Calculated properties

| compound | symmetry | case | method | remark | result |
|---|---|---|---|---|---|
| MgMn2O3 | #71 | - | TM | not the ground state | magnetic moment 1.65 μ_B/atom |
| In4P3As | P3m1 | +2.4% uniaxial strain along [0001], other dimensions held | vdW-DF3-opt2 | - | E(ε) − E(0) 4.793 meV per atom; σ_uniaxial (tensile > 0) 2.556 GPa |